With PBEsol, we obtain for trigonal Na3Cl2Br (P-3m1, No. 164) a conduction-band effective mass of 0.36 m0.
With PBEsol, we obtain for trigonal sodium hexafluorochromate(III) (Na3CrF6) (P-31c, No. 163) (remark: without LO-TO splitting) a highest optical phonon frequency at Γ of 596 1/cm.
Calculations on hexagonal In2SnN (P63/mmc, No. 194) with MACE-MPA-0 (machine-learned potential) yield a volume per atom of 20.9 Å^3/atom.
Calculations on orthorhombic Cs2Rb2TeSe (Aem2, No. 39) with HSE06 yield a theoretical energy band gap of 2.64 eV.